Calculated properties

* berlinite (AlPO4): HSE06@PBE calculated smallest direct gap 7.702 eV
* Zn4HfSiO8 (space group I-4): PBEsol (remark: doubtful) hole mass (harmonic mean over directions) 3.362 m_e
* Cu3ZnS4 (space group P3m1): MACE-MPA-0 (machine-learned potential) formation energy -0.32 eV/atom
* beta1-Ni3Si: PBEsol volume 10.4 Å³/atom
* B2 TiRu: PBEsol density of states within about 0.2 eV of the Fermi level 0.254 states/eV per atom, mean Fermi velocity 7.322 10⁵ m/s, shear modulus (Hill average) 116.3 GPa, Young's modulus (Hill average) 299.4 GPa, elastic constant C11 447.9 GPa, elastic constant C12 127.8 GPa
* ferroelectric LiTaO3 (space group R3c), +0.5% uniaxial strain along [11-20]: CHGNet 0.3.0 (machine-learned potential) energy relative to the unstrained cell 0.132 meV/atom, uniaxial stress, positive in tension 0.745 GPa
* In3As2Sb (space group P3m1): PBE calculated band gap 0.00 eV
* CsLaCl4 (space group R-3m), at 4.5 GPa: PBE volume 29.9 Å³/atom
* GeBiGaTe4 (space group I-4m2), constrained to the GeBiSbTe4 lattice: PBE mean distance to the nearest neighbour 2.911 Å, mean distance from the Ga site to its 6 nearest neighbours 2.989 Å
* Ga2TeSe (space group R3m): PBE+D3(BJ) volume 27.2 Å³/atom
* Cs4InNbBr12 (space group R-3m): LDA (remark: doubtful: it includes the strain energy of another functional's geometry) formation energy -1.58 eV/atom
* ordered Sn0.25Si0.75O2 (space group C2): SevenNet-0 (machine-learned potential) shear modulus (Hill average) 24.57 GPa, Young's modulus (Hill average) 43.53 GPa, Poisson's ratio (Hill average) -0.114, longitudinal speed of sound in a polycrystal 4.013 km/s, transverse speed of sound in a polycrystal 2.979 km/s, elastic Debye temperature 374.5 K
* CaPdCoAs2 (space group I-4m2): PBE net magnetic moment 0.00 μB/atom
* zinc-blende ZnS, strained +4.5% in shear between [110] and [001]: HSE06@PBE calculated band gap 3.24 eV; vs measured: unstrained ZnS (sphalerite, F-43m): band gap 3.6 eV
* ordered Sc0.4In0.4Al0.2N (space group I4mm): PET-OMat-S (machine-learned potential) (remark: without LO-TO splitting) highest zone-center phonon frequency 740 cm-1
* delafossite LuAgO2 (space group R-3m): PBE volume 16.1 Å³/atom